Calculated properties

Task: estimate the HSE06 on r2SCAN geometries result for a Ga atom (bonded to 4 O and 1 H; to 4 O without the defect; 1.87 Å from the defect) at interstitial H (charge -1; as H on metal; nearest metals Ga at 1.7 Å, Ga at 1.9 Å, Ga at 2.7 Å, Ga at 3.3 Å and Ga at 3.4 Å) in a-GaZnO (Ga:Zn = 5:1) (remark: such values missed their lab check; a learned potential made the glass; usually not the lowest form at this charge).
Answer: ⁷¹Ga QCC (C_Q) 15.5 MHz